Simulation summary

| Formula | Space group | System | Theory | Electronic density of states near the Fermi level (within about 0.4 eV) [states/eV per atom] |
|---|---|---|---|---|
| orthorhombic SiGe | Iba2 | As substitutional on Si (As_Si), doped with 25% arsenic | RPBE | 0.289 |